Simulation summary

compound	symmetry	case	method	result
triclinic zinc aluminum rhodium oxide (ZnAl2Rh2O7)	P-1	-	r2SCAN	volume 10.3 A^3/atom
monoclinic thorium phosphide (ThP2)	P21/m	(110) surface	r2SCAN+rVV10	workfunction 3.38 eV